First-principles data

formula  functional  formation energy from the elements [eV/atom]
tetragonal CsAuBr3 perovskite  GGA-PBEsol  -0.89